We ran scalar-relativistic CCSD(T) on an isolated neutral K–Y atom pair (state: lowest found, energy reference: free atoms) (remark: not checked against measurements) and found that its interaction potential at an internuclear distance of 1.5 Å is 24.50 eV, its interaction potential at an internuclear distance of 1.6 Å is 17.75 eV, its interaction potential at an internuclear distance of 1.8 Å is 9.355 eV, its interaction potential at an internuclear distance of 2 Å is 4.969 eV, its interaction potential at an internuclear distance of 2.2 Å is 2.742 eV and its interaction potential at an internuclear distance of 2.4 Å is 1.564 eV.